crystal  symmetry  case  theory  remark  result
isolated Ge⁰–Ge⁰ atom pair  -  energy: CM frame, scattering: classical, potential: repulsive part, state: lowest found  scalar-relativistic LDA  not checked against measurements  momentum-transfer cross section (at 100 eV) 3.63 Å²; momentum-transfer cross section (at 300 eV) 2.33 Å²; momentum-transfer cross section (at 1000 eV) 1.32 Å²; momentum-transfer cross section (at 3000 eV) 0.677 Å²
vapor-phase conversion of SiF₄ and Al(C₂H₅)₃ into SiF₃CH₂CH₃ and Al(C₂H₅)₂F by exchange of ligands  -  -  ωB97M-V//ωB97X-D3(BJ)  -  Eckart tunneling factor at the highest transition state (100 °C) 1; Eckart tunneling factor at the highest transition state (200 °C) 1; Eckart tunneling factor at the highest transition state (300 °C) 1; Eckart tunneling factor at the highest transition state (400 °C) 1
a-InGaO (In:Ga = 1:2)  -  Ga atom (bonded to 4 O; 3.79 Å from the defect) at interstitial H (charge -1; as H on metal; nearest metals In at 1.8 Å, In at 2.0 Å, Ga at 2.8 Å, In at 3.0 Å and In at 3.6 Å)  DFT-r2SCAN  such values missed their lab check; a learned potential made the glass; usually not the lowest form at this charge; includes a lasting rearrangement of the glass  quadrupole coupling C_Q of ⁷¹Ga 19.2 MHz; field-gradient asymmetry η 0.61
reaction Rh(EtCp)(cod)* → Rh(cyclo[CH2CH2CHCHCH2CHCHCH])(EtCp)* + H* on Rh(211)  -  cod: 1,5-cyclooctadiene  harmonic transition-state theory on RPBE//rev-vdW-DF2  the barrier may be far too high, as the path may not begin at the reactant's lowest pose  log10 of the backward rate constant in s⁻¹ (300 °C, per site at unit coverages) -4.1; log10 of the reaction probability per collision from the gas (300 °C) -16.3
indium gallium zinc oxide InGaZnO₄  P2/m  pair made of tin substituting for gallium and nitrogen substituting for oxygen, ordered-cation model, ground-state structure for each q  DFT-HSE06  the supercell may bias an open shell's anisotropy; not checked against measurements  slope of the formation energy with tensile biaxial strain in the (001) plane (charge +1, Fermi level at the valence band top) 17 meV/%; slope of the formation energy with tensile strain under uniaxial stress along [100] (charge +1, Fermi level at the valence band top) -1 meV/%
pair of neutral Sc and W atoms in vacuum  -  lowest of the calculated electronic states  scalar-relativistic r2SCAN  -  highest occupied orbital energy (1.3 Å apart) -3.57 eV; highest occupied orbital energy (1.4 Å apart) -2.98 eV; highest occupied orbital energy (1.5 Å apart) -2.63 eV; highest occupied orbital energy (1.6 Å apart) -3.16 eV; highest occupied orbital energy (1.8 Å apart) -3.75 eV; highest occupied orbital energy (2 Å apart) -3.63 eV
Ga₂O₃ in the amorphous state  -  O atom (bonded to 3 Ga; 3.12 Å from the defect) at an O vacancy holding one H (charge +1; as H on metal; the missing O was bonded to 3 Ga; nearest metals Ga at 1.8 Å, Ga at 2.0 Å, Ga at 2.9 Å, Ga at 3.0 Å and Ga at 3.4 Å)  HSE06 on r2SCAN geometries  such values missed their lab check; a learned potential made the glass  quadrupole coupling C_Q of ¹⁷O 6.41 MHz
the gas-phase dissociative electron attachment e⁻ + MoO2Cl(NMe2) → MoO2Cl⁻ + NMe2  -  -  r2SCAN-D4//ωB97X-D3(BJ)  not checked against measurements; a ground state's spin is unsure  thermochemical threshold energy at 0 K 1.30 eV
clean copper (111) surface  -  reaction [C2H3O2]* + AlMe2(OiPr) → Me* + [C2H3O2]AlMe(OiPr)* (AlMe2(OiPr) = isopropoxodimethylaluminium) at a full inhibitor layer of acetic acid (bound by AcOH → C2H3O2* + ½ H2; 6.7 per nm²), surface cell area 1.48 nm², p = 10 Pa  transition-state theory on r2SCAN+rVV10  not checked against measurements; a chelated product may be lower; from a constrained structure, not a true saddle; with estimated vibrations  log10 of the reverse rate constant in s⁻¹ (250 °C) -4.6
gas-phase ion-pair formation e⁻ + SiMe3(SH) → SiMe3⁺ + SH⁻ + e⁻  -  -  ωB97M-V//ωB97X-D3(BJ)  not checked against measurements  thermochemical threshold energy at 0 K 7.90 eV
O vacancy with 2 La substituting for 2 neighboring Hf near the a-HfO₂/a-In₂O₃ interface  -  1.0 Å deep in a-HfO₂, measured from interface 1  DFT-HSE06  one site in one model  net spin moment (charge state +2) 0.00 μB
Gd-substituted Al₀.₆₇Sc₀.₃₃N in the layered hexagonal phase, kept flat, with Gd at 8.33% cation-site occupancy  -  0 GPa, Al₂₈Sc₁₆Gd₄N₄₈ quasirandom supercell, single configuration  DFT-r2SCAN  not checked against measurements  lattice constant a 3.495 Å; lattice constant c 4.405 Å
fragmentation of surface-bound Ni(cyclo[CCHCHCHCH])(CH₂CHCH₂) into Ni(CH₂CHCH₂) and cyclo[CCHCHCHCH] adsorbates on silicon-terminated NiSi₂(111)  -  -  rev-vdW-DF2  the barrier may be far too high, as the path may not begin at the reactant's lowest pose  Ni-C distance in the transition state (breaking bond) 2.42 Å; magnitude of the transition state's imaginary frequency (rigid slab) 105 cm-1; net Bader charge on the adsorbate in the transition state -1.75 e; zero-point correction to the forward barrier -0.04 eV
amorphous HfO2 with 6.7 OH per nm²  -  reaction [C5H7O2]* + Hf(OtBu)4 → OtBu* + [C5H7O2]Hf(OtBu)3* (Hf(OtBu)4 = tetrakis(tert-butoxo)hafnium) at a full inhibitor layer of acetylacetone (enol) (bound by Hacac + OH* → C5H7O2* + H2O; 3.3 per nm²), less one molecule per cell,, 1.19 nm² cell, gas at 10 Pa  transition-state theory on HSE06-D3(BJ)//r2SCAN+rVV10  not checked against measurements; an unconfirmed saddle; crowded by its periodic images; one patch of a glass that a learned potential made; with estimated vibrations  log10 of the rate constant of the reaction from the adsorbed state in s⁻¹ (250 °C) -9.3
adsorbate-free W(110)  -  C atom (bonded to O, and to 4 W of the surface) of intact adsorbed CO, adsorbate coverage of 0.88 per nm²  r2SCAN on r2SCAN+rVV10 geometries  -  Bader charge of C (ground state) 0.06 e; Bader charge of C (with the core hole, counting its charge) -0.56 e; adsorbate's gain of Bader electrons with the core hole (which overstates the charge transfer) 1.08
(CH3)3CNH2 adsorbed on Mo/N-terminated β-Mo2N(001)  -  -  rev-vdW-DF2  -  zero-point energy change on adsorption 0.04 eV; net Bader charge on the adsorbate 0.01 e; work function change on adsorption (one adsorbate per 1.08 nm²) -0.97 eV; highest harmonic wavenumber of the adsorbate 3345 cm-1